crystal & space group & system & method & remark & result \\
\hline
gaseous VCl & - & name: vanadium monochloride & B2GP-PLYP-D3(BJ)//ωB97X-D3(BJ) & not checked against measurements & IP_ad 7.36 eV; vertical first electron affinity 1.08 eV; EA_ad 1.14 eV; vertical detachment energy of the anion 1.19 eV \\
reaction of H$_2$O$_2$ with GeH$_2$(GeH$_3$)$_2$ in water to give H$_2$O and GeH$_2$(GeH$_3$)(OGeH$_3$) & - & undissociated molecules at 1 mol/L in pure water, no explicit solvent & DLPNO-CCSD(T)/CBS//B3LYP-D4 plus ωB97M-V/SMD solvation & checked against only a few measurements & reaction free energy at 25 °C -347.4 kJ mol⁻¹ \\
MoCl$_5$ on fluorinated monoclinic HfO$_2$(-111) with 18.3 F/nm² & - & coverage 0.76 per nm², intact & ωB97M-V//r²SCAN+rVV10 & not checked against measurements; the surface is metastable, as it has a lower form; a bond of the surface opens & adsorption energy (negative if bound) -1.05 eV \\
orthorhombic AuTe2Cl & Cmcm, no. 63 & r2SCAN structure, axes a < c < b & r²SCAN + spin-orbit coupling + Boltzmann transport with a constant mean free path & not checked against measurements; without dispersion, so weakly bound layers or chains may lie too far apart; its Fermi surface is small, so slight doping could change this greatly & orbital magnetoresistance with the field perpendicular to the current (three-axis average, field × mean free path = 100 T nm) 2.8 %; orbital magnetoresistance with the field perpendicular to the current (three-axis average, field × mean free path = 1000 T nm) 160 %; orbital contribution to the longitudinal magnetoresistance at Bλ = 100 T nm, averaged over x, y and z 1.7 %; orbital contribution to the longitudinal magnetoresistance at Bλ = 1000 T nm, averaged over x, y and z 46 % \\
Ti(OMe)4 adsorbed on bare C54-TiSi2(001) & - & coverage 0.64 per nm², intact & rev-vdW-DF2 & the slab relaxes otherwise than in r2SCAN+rVV10; the thin slab distorts; the surface is metastable, as it has a lower form; a bond of the surface opens & shortest bond length between an O atom of the adsorbate and an Ti atom of the surface 1.97 angstrom \\
rutile MgF2 & P42/mnm & interstitial Si & DD-RSH-CAM & a lower state may be missing; this method missed its lab check & maximum stable charge state 4 e; minimum stable charge state -4 e \\
bare W(110) & - & reaction HfCl4 → HfCl3* + Cl* at a full inhibitor layer of benzenethiol (bound by PhSH → C6H5* + S* + ½ H2; 2.0 per nm²), 1.48 nm² cell, gas at 10 Pa & transition-state theory on optB88-vdW//r²SCAN+rVV10 & not checked against measurements; the product can fall back, so it assumes a further step that takes 1 s; with estimated vibrations & base-10 logarithm of the per-site net rate in s⁻¹ at 150 °C, assuming no competing reactions -3.0; base-10 logarithm of the per-site net rate in s⁻¹ at 250 °C, assuming no competing reactions -4.9; base-10 logarithm of the per-site net rate in s⁻¹ at 350 °C, assuming no competing reactions -6.3 \\
zinc-blende GaP & - & silicon-on-phosphorus substitution (Si$_{P}$) & HSE06 & a further charge may be stable; not checked against measurements & maximum stable charge state 0.00 e; minimum stable charge state -1 e \\
gas-phase dissociative ionization e⁻ + ZnEt(SiMe3) → ZnEt⁺ + SiMe3 + 2 e⁻ & - & - & PBE0-D3(BJ)//ωB97X-D3(BJ) & not checked against measurements & reaction threshold energy from thermochemistry at 0 K 9.70 eV \\
gaseous Zn(CF3) & - & name: (trifluoromethyl)zinc & ωB97M-V//ωB97X-D3(BJ) & not checked against measurements & vertical IP 8.49 eV; IP_ad 8.20 eV; vertical first electron affinity 1.53 eV; EA_ad 1.79 eV; vertical detachment energy of the anion 2.14 eV \\
the gas-phase reaction cyclo[C(CHCH2)CHCHCHCHCH] → cyclo[C(CCH2)CHCHCHCHCH] + H & - & - & ωB97M-V//PBE0-D3(BJ) & - & ΔH$_{rxn}$ at 298 K 426.3 kJ mol⁻¹ \\
monoclinic InGaZnO$_4$ & #10 & silicon–vacancy complex (Si$_{Ga}$–V$_{Ga}$), Ga and Zn ordered in rows, charge -2, C1 symmetry & HSE06 at r²SCAN's lattice & - & average Si–O bond length over 2 bonds to the defect Si 1.624 angstrom \\
gas-phase dissociative ionization e⁻ + Fe(C2Me2)(CO)3 → Fe(C2Me2)(CO)2 + CO⁺ + 2 e⁻ & - & C2Me2: 2-butyne & PBE0-D3(BJ)//ωB97X-D3(BJ) & not checked against measurements; the double hybrid and the other functionals disagree & reaction threshold energy from thermochemistry at 0 K 15.25 eV \\
an isolated pair of neutral H and Mo atoms & - & lowest electronic state found, head-on collision, by centre-of-mass energy & scalar-relativistic LDA & not checked against measurements & classical turning point at 1000 eV 0.1849 angstrom; classical turning point at 3000 eV 0.0986 angstrom \\
orthorhombic ScCoB$_4$ & #55 & axes c < a < b & r2SCAN & - & lattice parameter along the a axis 5.757 angstrom; unit cell dimension b 11.143 angstrom; cell parameter along the c axis 3.203 angstrom \\
pair of neutral Mn and Pt atoms in vacuum & - & lowest electronic state found, relative to the separate atoms & scalar-relativistic Hartree-Fock & not checked against measurements; lacks spin-orbit coupling, which matters here & E$_{int}$ at R = 1 Å 151.9 eV; E$_{int}$ at R = 1.1 Å 95.55 eV; E$_{int}$ at R = 1.2 Å 61.77 eV; E$_{int}$ at R = 1.3 Å 41.41 eV; E$_{int}$ at R = 1.4 Å 27.44 eV; E$_{int}$ at R = 1.5 Å 18.16 eV \\
Ru(C2H5)Cp(CO)2 adsorbed on Ru(0001) precovered with 5.0 C2H5 per nm² & - & 1.59 nm² cell & rev-vdW-DF2 & the layer rearranges into a higher form than its reference, and a lower one may exist; the search may have missed a lower arrangement of the layer & shortest adsorbate-surface Ru-Ru bond length 2.88 angstrom; closest C(ads)–Ru(surf) contact 2.12 angstrom; closest O(ads)–Ru(surf) contact 2.12 angstrom; longest Ru–C bond in the adsorbed species 2.34 angstrom; r$_{max}$(C–C), adsorbate-internal bonds 1.52 angstrom; longest C–O bond in the adsorbed species 1.28 angstrom \\
hydrogen-covered silicon (001)-2×1 surface with its in-plane lattice parameter changed by −1.5% & - & reaction PH3(g) + H* → PH2* + H2(g) (exchange with a surface group; the two bonds swap partners) at a surface Si atom, 2.29 nm² cell & r²SCAN+rVV10 & - & zero-point energy correction to the activation energy from the adsorbed state -0.09 eV; zero-point vibrational energy (ZPVE) correction to the TS energy, relative to the separated reactants -0.05 eV; zero-point correction to E$_{ads}$ before reaction 0.05 eV; change in the reaction energy on including ZPE, for separated reactants going to separated products -0.10 eV \\
orthorhombic Si$_2$N$_2$O & #36 & vacancy–hydrogen complex (V$_{O}$–H$_{i}$), in its lowest form at each charge & DD-r²SCAN & not checked against measurements & trace of the relaxation volume tensor for q = -2, E$_F$ at the VBM 1.4 Å3; relaxation volume for q = -2, E$_F$ at the CBM -18.9 Å3 \\
SnCl$_4$/α-quartz SiO$_2$(0001), geminal silanol density 9.7 nm⁻² & - & coverage 0.70 per nm², intact & rev-vdW-DF2//r²SCAN+rVV10 & the same calculation in r2SCAN+rVV10 missed its lab check & adsorption energy (negative if bound) -0.44 eV \\
amorphous In-Ga-Zn-O (In:Ga:Zn = 10:1:1) & - & O atom (bonded to 2 In and 1 Ga; 3.40 Å from the defect) at an O vacancy (charge +2; the missing O was bonded to 3 In; nearest metals In at 2.3 Å, In at 2.5 Å, In at 3.0 Å, In at 3.2 Å and In at 3.5 Å) & LAK on r²SCAN geometries & such values missed their lab check; a learned potential made the glass & ¹⁷O quadrupolar coupling constant C_Q 6.42 MHz \\
a-Al$_2$O$_3$ (7.2 OH/nm²) & - & reaction SiH3Me → SiH2Me* + H* (SiH3Me = methylsilane), 1.11 nm² cell & optB88-vdW//r²SCAN+rVV10 & not checked against measurements; one patch of a glass that a learned potential made; the slab has a lower form & reaction energy to the adsorbed products, relative to the separated reactants 0.21 eV \\
bare TiC(100) & - & surface C atom (bonded to 5 Ti; level with the surface's top heavy atom; one of 13 alike) & PBEsol ΔSCF on r²SCAN+rVV10 geometries & its lab check passed, but had no case like this & C 1s XPS peak position on a Fermi-referenced binding-energy scale calibrated with one measured line 281.87 eV; C 1s binding energy shift relative to the substrate peak -0.21 eV \\
wurtzite GaN & - & silicon–vacancy complex (Si$_{Ga}$–V$_{Ga}$), charge 0, spin 1, about C1 symmetry, nucleus: Ga with 4 N at 1.91 to 1.99 Å, 5.15 Å from the atom with the most spin & r²SCAN on HSE06 geometries & the ground state is unsure & nuclear quadrupole coupling constant (NQCC) of gallium-69 -14.8 MHz; local spin population from Voronoi analysis -0.007 electrons \\
W_6 cluster supported on a MoTe$_2$ monolayer & - & unreacted with the surface & r²SCAN+rVV10 & this method missed its lab check; rests on an intact structure that is metastable against reacting with the surface; the program warned about an electronic state & energy of the heaped or upright form less the flat-lying form -2.85 eV \\
(0001) face of beta-Si$_3$N$_4$ bearing 6.0 NH$_2$ and 6.0 NH species per square nanometre & - & C atom (in C8H11O2Si; bonded to 3 H and O; one of 2 alike) of the adsorbed product of the step N-H* + SiPh(OMe)3 → N-SiPh(OMe)2* + MeOH, coverage 0.67 per nm² & HSE06 ΔSCF on r²SCAN+rVV10 geometries & its lab check passed, but had no case like this; the product may have lower forms & BE(C 1s) relative to E$_{vac}$ of the surface prior to adsorption (single-line experimental calibration) 290.71 eV \\
reaction Rh(Me-amd)* → Rh* + Me-amd* on Al/Rh-terminated RhAl(110) & - & Me-amd: N,N'-dimethylacetamidinate & RPBE//rev-vdW-DF2 & - & activation energy (E$_a$) relative to the adsorbed reactant state 0.07 eV \\
MoCl$_5$···Si(OCH$_3$)(OSiH$_3$)$_3$ reactant complex leading to Mo(OSi(OSiH$_3$)$_3$)Cl$_4$ and CH$_3$Cl in the gas phase & - & doublet; second reactant: a molecular model of a methoxy group; surface modeled: silica & PBE0-D3(BJ)//ωB97X-D3(BJ) & not checked against measurements & enthalpy relative to the separated reactants at 298 K -61.4 kJ mol⁻¹ \\
O_i in an amorphous-SiO$_2$ stack bounded by Mo(110) electrodes, with 1.8 more O atoms per nm² & - & 1.2 Å from the electrode's outer plane at interface 1, 8.9×10¹³ per cm² & PBEsol & one site in one model & Bader electron transfer from the defect to the electrode -0.99; Q$_{Bader}$(O) -1.04 e \\
zinc-blende GeSi & - & aluminum interstitial (Al$_{i}$), ordered model, charge +1, no free-carrier scattering, 1e20 defects/cm³ & PBEsol (partly with r²SCAN force constants) + T-matrix and Boltzmann transport & the same calculation in r2SCAN missed its lab check on dopants that give free carriers; from a small supercell, whose images affect the defect strongly; the real, disordered material conducts heat much less well & average phonon-defect scattering rate at 0.5 THz 0.011 ns⁻¹; average phonon-defect scattering rate at 1 THz 0.20 ns⁻¹; average phonon-defect scattering rate at 1.5 THz 1.6 ns⁻¹; average phonon-defect scattering rate at 2 THz 23 ns⁻¹; average phonon-defect scattering rate at 3 THz 57 ns⁻¹; average phonon-defect scattering rate at 4 THz 43 ns⁻¹ \\
amorphous Hf2Si2O5N2 & - & reaction Hf-N + H2O → Hf-OH + H-N of one molecule with one Hf-N bond, mean over 3 typical bonds & rev-vdW-DF2 on r²SCAN+rVV10 geometries & barely checked against measurements; a learned potential made the glass; probably about 0.2 eV too low, to judge by coupled cluster on molecules; the search is unsure in glasses with a metal; many such bonds gave no path; at some sites the attacked bond doesn't fully break; at some sites a higher saddle may lie on the way & relative TS energy ΔE$_{TS}$ (w.r.t. the gas-phase reactant and guest-free glass) 0.85 eV \\
gaseous Ni(acac)⁺ & - & triplet, cation of: (acetylacetonato)nickel & r²SCAN-D4//ωB97X-D3(BJ) & the singlet is spin-contaminated, so the true gap may differ much & triplet-to-singlet electronic energy change 0.04 eV \\